First-principles data

1. Fe15RuPt40 (space group #1): DFT-r2SCAN maximum atomic magnetic moment μ_max 3.46 μ_B, saturation magnetization 0.95 T, absolute DOS spin polarization at E_F 50 %, E(lowest non-FM order) − E(FM) 22 meV per magnetic atom